Simulation summary

monoclinic Cr2PaMoO8 (C2) | r2SCAN+U | electron mass (along b) 1.2 m_e | electron mass (at 19° from a) 1.4 m_e | electron mass (at 19° from the normal to the ab plane) 4.3 m_e
orthorhombic MnScAlS4 (Imma) | r2SCAN | mean Bader charge (Mn) 1.30 e | mean Bader charge (Sc) 1.89 e | mean Bader charge (Al) 2.34 e | mean Bader charge (S) -1.38 e
rhombohedral Dy3TmS6 (R-3) | r2SCAN+rVV10 | electron mass (in the ab plane) 2.6 m_e | electron mass (along c) 0.99 m_e
SrMgGa2Si (Imm2) | r2SCAN | mean Bader basin volume (Sr) 19.6 Å³ | mean Bader basin volume (Mg) 7.0 Å³ | mean Bader basin volume (Ga) 25.4 Å³ | mean Bader basin volume (Si) 30.3 Å³
monoclinic Li4Ni3Mn(PO4)4 (Pm) | r2SCAN+U | mean Bader basin volume (Li) 3.0 Å³ | mean Bader basin volume (Ni) 9.3 Å³ | mean Bader basin volume (Mn) 10.0 Å³ | mean Bader basin volume (P) 2.8 Å³ | mean Bader basin volume (O) 13.8 Å³
orthorhombic ScGaSi (Cmcm) | r2SCAN | field gradient Vzz (Sc) -0.64 ×10²¹ V/m² | field gradient's asymmetry (Sc) 0.79 | quadrupole coupling size (Sc) 3.41 MHz | highest NQR line (Sc) 0.682 MHz | field gradient Vzz (Ga) 2.86 ×10²¹ V/m² | field gradient's asymmetry (Ga) 0.89
rhombohedral Cu3Mn3S8 (R-3m) | r2SCAN+SOC | spin magnetisation 0.40 T
monoclinic Pt7Al3 (C2/m) | r2SCAN | nearest neighbours (Pt–Al) 2.54 Å
orthorhombic K2Zn2Be2Si3O11 (Imma) | r2SCAN | electrons per atom (filled shells, O 2p) 5.2 | band centre from the valence band top (filled shells, O 2p) -2.70 eV
rhombohedral MgAl2TiO6 (R3) | r2SCAN | electron mass (in the ab plane) 5.3 m_e | electron mass (along c) 26 m_e
tetragonal MgAg2Al (P4/mmm) | r2SCAN | unscreened plasma energy of free electrons 7.30 eV | least unscreened plasma energy over polarisations 6.69 eV | lowest plasmon 10.47 eV | plasmonic quality −ε1/ε2 at 633 nm 0.30 | sunlight absorbed by an opaque piece 28 % | daylight through a 10 nm film 14 %
tetragonal NiRhAl2 (P4/mmm) | r2SCAN | colour CIELAB (L*) 69 | colour CIELAB (a*) 6 | colour CIELAB (b*) 3 | colour CIELAB (C*) 6
MnZn2 (I4/mmm) | r2SCAN | electrons per atom (filled shells, Mn 3d) 5.8 | band centre from the Fermi level (filled shells, Mn 3d) -3.13 eV | electrons per atom (filled shells, Zn 3d) 10 | band centre from the Fermi level (filled shells, Zn 3d) -7.76 eV
rhombohedral Sr2Zn15Al2 (R-3m) | r2SCAN | mean Bader basin volume (Sr) 18.2 Å³ | mean Bader basin volume (Zn) 16.6 Å³ | mean Bader basin volume (Al) 15.3 Å³
orthorhombic VP3 (Imm2) | r2SCAN | absorption of a small sphere in water (400 to 700 nm) 5.6 μm²/μm³ | absorption of a small sphere in water (700 to 1350 nm) 2.4 μm²/μm³
tetragonal Hf2NbGe (P4/mmm) | r2SCAN (remark: metallic, and in good metals electrons carry most of the heat) | electronic thermal conductivity by Wiedemann Franz at 300 K 20 W/(m K) | bulk over shear modulus 2.62 | longitudinal sound speed 4.21 km/s | transverse sound speed 2.12 km/s | mean sound speed 2.38 km/s | Debye temperature 266 K | minimum lattice thermal conductivity 0.66 W/(m K)